Simulation summary

DFT (r2SCAN) run on amorphous Ga2O3, O atom (bonded to 4 Ga; 3.88 Å from the defect) at interstitial H (charge -1; as a hydroxyl; nearest metals Ga at 2.4 Å, Ga at 2.6 Å, Ga at 2.8 Å, Ga at 2.8 Å and Ga at 2.9 Å) (remark: such values missed their lab check; a learned potential made the glass; metals trap two of the electrons) finished: ¹⁷O C_Q = 3.02 MHz, electric-field-gradient (EFG) asymmetry η = 0.50